DFT results

Q: What does DFT (r2SCAN) give for Ag6AuZn5 (Immm)?
A: The bulk modulus B is 110 GPa.

Task: estimate the r2SCAN+rVV10 result for monoclinic (H3O)2SiF6·2H2O (P21/c, No. 14).
Answer: bulk modulus B 18 GPa

Q: What does DFT (r2SCAN) give for monoclinic La3Cu2Ga4 (Cm, No. 8)?
A: The bulk modulus B is 59 GPa.

Q: What does r2SCAN+rVV10 give for tetragonal TiGeTe (P4/nmm, No. 129)?
A: The bulk modulus B is 52 GPa.